Simulation summary

At the DFT (r2SCAN) level, AgAuS₄ (space group P2/c) shows an energy separation between the two highest valence bands of 0.00 eV.

At the DFT (r2SCAN) level, BaPuPt₂As₂ (space group P3̄m1) shows a formation enthalpy of -1.2 eV atom⁻¹.

At the r2SCAN+rVV10 level, Ca(SH)Cl (space group C2/m) shows a distance to the convex hull of 51 meV/atom, a cohesive energy of 3.92 eV atom⁻¹ and a theoretical density of 1.96 g/cm3.

At the r2SCAN+rVV10 level, CsInNpBr₆ (space group P312) shows an electron DOS effective mass of 19 m_0, a CB effective density of states at 300 K of 2.1e+21 cm⁻³, a splitting between the lowest CB and the next like-spin CB of 0.02 eV, an effective hole mass of 9.8 m_0, a hole density-of-states effective mass of 7.4 m_0 and a N_v at 300 K of 5e+20 cm⁻³.

At the DFT (r2SCAN) level, NaSn(BF₄)F₂ (space group P1) shows an electron DOS effective mass of 1.2 m_0, a CB effective density of states at 300 K of 3.3e+19 cm⁻³, an energy separation between the two lowest conduction bands of 1.92 eV, an effective hole mass of 3.3 m_0, a hole density-of-states effective mass of 5.0 m_0 and a N_v at 300 K of 2.8e+20 cm⁻³.

According to DFT (r2SCAN), AgCd₂IO₆ (space group R3) has a per-atom electron population of the occupied O(2p) states of 5.1 and a normalized first moment of the occupied O 2p projected density of states about the VBM of -3.25 eV.

According to DFT (r2SCAN), Sc5CoCu4 (space group P4/mmm) has a minimum scandium–cobalt bond distance d_min of 2.74 Å and a minimum scandium–copper bond distance d_min of 2.79 Å.

According to DFT (r2SCAN), AuSb₂Se (space group C2/m) has a volume per atom of 24 Å^3/atom.

At the DFT (r2SCAN) level, Ho₃SbO₃ (space group C2/m) shows a conduction-band effective mass along the [101] axis of 1.7 m_0, an electron effective mass along the b axis of 2.8 m_0 and a m_e* (6° from [101̄]) of 12 m_0.

According to DFT (r2SCAN), MgZnSn₂ (space group P4/mmm) has a plasma energy of 9.76 eV, a root mean square (RMS) electron velocity on the Fermi surface of 14.3 ×10⁵ m/s, a figure of merit ρ_0λ of 7.61 ×10⁻¹⁶ Ω m², a ħω_p,min of 8.82 eV, a highest plasma frequency ω_p in any direction of 10.19 eV and a ρλ product along the best axis of 7.15 ×10⁻¹⁶ Ω m².

According to DFT (r2SCAN), Ir₂Cu₂Zn₃ (space group P1̄) has a bandwidth of hyperbolic dispersion of 0.00 eV and an average interband contribution to Im(ε) in the 800–2500 nm range of 43.

According to DFT (r2SCAN), Zr₂Ni₅Ir (space group Pbam) has a 400–700 nm absorption cross section per volume of a sphere in water in the small-particle limit of 7.5 μm²/μm³ and a 700–1350 nm absorption cross section per volume of a sphere in water in the small-particle limit of 2.1 μm²/μm³.